Simulation summary

| formula | space group | system | theory | remark | result |
|---|---|---|---|---|---|
| Ta-Cu-Al compound Ta2CuAl5 | P4/mmm | manganese substitutional on copper (Mn_Cu), 1 out of 4 | DFT-r2SCAN | - | electronic DOS in a window of about ±0.4 eV centered on the Fermi energy 0.469 states/eV per atom; near-E_F spin polarization 16.11 %; net spin magnetization integrated over the cell 2.582 Bohr magnetons; largest local magnetic moment (spin contribution) 3.308 Bohr magnetons |
| cadmium palladium oxide (CdPd3O4) | Pm-3n | neutral vacancy on the cadmium sublattice (V_Cd), supercell size: 32 atoms, reference: pure elements | DFT-HSE06 | doubtful: it includes the strain energy of another functional's geometry | E_f 2.4 eV |
| strontium lead telluride (SrPb2Te3) | P-3m1 | (11-20) slab, 11.5 Å slab | DFT-r2SCAN | - | VBM depth below vacuum 4.5 eV |
| ordered In0.75Ga0.25Se0.75S0.25 | Pmc21 | - | rVV10 | - | ΔE_f -0.5 eV per atom |
| Si2CGe | Cmm2 | neutral C vacancy (site 2 of 2), 32-atom cell | optB88-vdW | - | electronic DOS in a window of about ±0.4 eV centered on the Fermi energy 0.107 states/eV per atom |
| Ba7YAu2Ga2 | I4/mmm | close pair | DFT-HSE06 | doubtful: it includes the strain energy of another functional's geometry | E(pair) − E(isolated defects) 0.054 eV |
| D022 NbAl3 | - | indium substitutional on aluminum (In_Al) (site 2 of 2), 2.08% In doping | DFT-HSE06 | - | electronic DOS in a window of about ±0.4 eV centered on the Fermi energy 0.122 states/eV per atom |
| ordered Cd0.4Hg0.2Zn0.4Te | Cm | neutral vacancy on the zinc sublattice (V_Zn) (site 1 of 2), calculated in a cell of 30 atoms | DFT-HSE06 | doubtful: the run may have ended in a false, metastable or unconverged electronic or spin state | theoretical width of the largest electronic gap close to E_F 1.041 eV |
| ordered P2Se0.5S2.5 | P1 | - | r2SCAN+D3(BJ) | doubtful | hole effective mass m_h* harmonically averaged over directions 3.030 m0 |
| Mg-Hf-Zr-Ni compound Mg3Hf2ZrNi3 | Amm2 | - | r2SCAN+rVV10 | - | electronic DOS in a window of about ±0.4 eV centered on the Fermi energy 0.768 states/eV per atom; energy relative to the composition-weighted average of MgZrNi and MgHfNi in their P-62m forms 0.151 meV/atom |
| manganese aluminum silicide (Mn2AlSi) | I4/mmm | - | DFT-HSE06 | - | electronic DOS in a window of about ±0.2 eV centered on the Fermi energy 0.306 states/eV per atom; near-E_F spin polarization -35.60 %; largest local magnetic moment (spin contribution) 3.312 Bohr magnetons |
| zirconium zinc nitride (Zr3Zn3N) | Fd-3m | - | DFT-r2SCAN | - | ΔE_f -0.9 eV per atom |
| Na2AgSbBr6 | R3 | neutral vacancy on the silver sublattice (V_Ag), supercell size: 40 atoms, reference: pure elements | r2SCAN+D4 | doubtful: it includes the strain energy of another functional's geometry | E_f 0.9 eV |
| barium calcium iron oxide (Ba2CaFeO6) | Fm-3m | - | DFT-r2SCAN | - | electronic DOS in a window of about ±0.2 eV centered on the Fermi energy 0.408 states/eV per atom; near-E_F spin polarization -99.95 %; largest local magnetic moment (spin contribution) 2.431 Bohr magnetons |
| potassium copper selenide (KCuSe) | P63/mmc | phosphorus substitutional on selenium (P_Se), 1 out of 8 | AM05 | doubtful: it includes the strain energy of another functional's geometry | ΔE_sub 1.1 eV |
| RaMn2O3 | C2/m | - | MS0 | - | largest local magnetic moment (spin contribution) 4.383 Bohr magnetons |
| radium gallium arsenide (RaGaAs) | P3m1 | neutral arsenic-on-gallium antisite defect (As_Ga), calculated in a cell of 27 atoms | DFT-r2SCAN | - | mean outward NN displacement Δr around the defect 0.186 Å; largest displacement of a host atom 0.275 Å |
| Al-Fe compound Al2Fe25 | R-3m | long dopant–dopant distance | DFT-PBEsol | doubtful | electronic DOS in a window of about ±0.4 eV centered on the Fermi energy 1.283 states/eV per atom; near-E_F spin polarization 2.12 %; net spin magnetization integrated over the cell 15.79 Bohr magnetons; largest local magnetic moment (spin contribution) 1.726 Bohr magnetons |
| tin zirconium bromide (SnZrBr6) | R-3 | sulfur substitutional on bromine (S_Br), 1 out of 24 | DFT-PBEsol | - | theoretical width of the largest electronic gap close to E_F 1.030 eV; theoretical energy separation between the highest filled and lowest empty states 0.000 eV |
| Hf-V-Fe compound Hf3VFe8 | R3m | neutral vanadium-on-hafnium antisite defect (next to 12 Fe and 4 Hf), calculated in a cell of 36 atoms | DFT-PBEsol | doubtful | electronic DOS in a window of about ±0.4 eV centered on the Fermi energy 1.141 states/eV per atom; near-E_F spin polarization -17.13 %; net spin magnetization integrated over the cell 31.46 Bohr magnetons; largest local magnetic moment (spin contribution) 1.757 Bohr magnetons |
| Mn5B2Ge | I4/mcm | - | SCAN+rVV10 | doubtful: it includes the strain energy of another functional's geometry | ΔE_f -0.3 eV per atom |
| palladium silver thallium chloride (PdAgTl2Cl6) | Fm-3m | - | DFT-PBEsol | - | electronic DOS in a window of about ±0.4 eV centered on the Fermi energy 0.235 states/eV per atom |
| strontium silver bismuth antimonide (Sr2Ag4BiSb3) | P-4m2 | lead substitutional on antimony (Pb_Sb) (4-fold site), 1 out of 12 | DFT-HSE06 | doubtful | ΔE_sub 0.1 eV |
| Mg-Y-Rh compound MgYRh | Pnma | - | DFT-PBEsol | without LO-TO splitting | ω_max(Γ) 287 cm⁻¹ |
| CsLaCdTe3 | Cmcm | - | HSE12 | - | theoretical width of the largest electronic gap close to E_F 2.748 eV; theoretical energy separation between the highest filled and lowest empty states 2.748 eV |
| calcium platinum germanide (CaPtGe) | Imm2 | (100) slab, 10.8 Å slab | DFT (LDA) | doubtful: it includes the strain energy of another functional's geometry | surface energy γ 1.3 J/m² |
| AlVO4 | C2/m | Sn substituting for V, 1 in 6 | DFT-r2SCAN | - | theoretical width of the largest electronic gap close to E_F 1.392 eV; theoretical energy separation between the highest filled and lowest empty states 0.845 eV |
| In3AsS3 | Cm | (010) slab, 4.0 Å slab | DFT-PBEsol | - | surface energy γ 0.3 J/m² |
| Bi2Si3O9 | P63/m | mercury substitutional on bismuth (Hg_Bi), 1 out of 4 | DFT-PBEsol | - | ΔE_sub 4.6 eV |
| Y4C2Te | R-3m | (11-20) slab, 9.2 Å slab | DFT-PBEsol | - | WF 3.2 eV |
| yttrium rhodium phosphide (YRh3P) | I4mm | neutral vacancy on the yttrium sublattice (V_Y), calculated in a cell of 25 atoms | DFT-PBEsol | - | electronic DOS in a window of about ±0.4 eV centered on the Fermi energy 0.753 states/eV per atom |
| FeAl | Pm-3m | Ta substituting for Fe, 1 in 16 | DFT-PBEsol | - | cell length a 2.870 Å; mean distance between the dopant and its 8 nearest neighbours 2.645 Å; ΔV_atom/V_atom 2.606 % |